Simulation summary

With rev-vdW-DF2//r2SCAN+rVV10, we obtain for MeOH adsorbed on bare monoclinic ZrO2(001) (coverage 0.93 per nm², intact) (remark: the surface is metastable, as it has a lower form; at best metastable, as a reacted form is lower in r2SCAN+rVV10) a binding energy to the surface (negative if bound) of -1.51 eV.

With PBEsol ΔSCF on r2SCAN geometries, we obtain for an added Al atom (bonded to 1 O at 1.82 Å and 7 W at 2.65 to 3.05 Å; in the electrode's outer plane) at Al on W's site (in the electrode's outer plane) in a stack of amorphous HfO2 between W(110) electrodes with 6.2 more O per nm² (remark: atoms' shifts narrowly missed their lab check; one small model of the interface; the stack has a lower, rebuilt form; the oxide's binding energies are probably too high) a Fermi-level-referenced Al 2p binding energy (calibrated with one measured line) of 73.05 eV.

With r2SCAN ΔSCF on HSE06 geometries, we obtain for an O atom (bonded to 2 Al at 1.79 to 1.80 Å and 1 Zn at 1.92 Å; bonded to the added Zn; 2.4 Å into the amorphous Al2O3 from the interface) at Zn on Al's site (charge -1; 2.1 Å into the amorphous Al2O3 from the interface) in a stack of a-Al2O3/a-InGaZn4O7 stack (remark: atoms' shifts narrowly missed their lab check; one small model of the interface) an O 1s chemical shift from the average binding energy in the bulk-like region of the amorphous Al2O3 in the absence of the defect of -0.18 eV.

With LAK ΔSCF on r2SCAN geometries, we obtain for an N atom (bonded to 4 Ti at 2.08 to 2.17 Å and 1 Al at 2.09 Å; bonded to the added Al; in the electrode's outer plane) at Al on Ti's site (0.3 Å outside the electrode's outer plane) in a stack of TiN(001)–amorphous Ta2O5–TiN(001) junction with O added at an areal density of 5.2 nm⁻² (remark: atoms' shifts narrowly missed their lab check; one small model of the interface) a Fermi-level-referenced N 1s binding energy (calibrated with one measured line) of 396.18 eV and a ΔBE of N 1s (reference: mean line inside the electrode, defect absent) of -1.03 eV.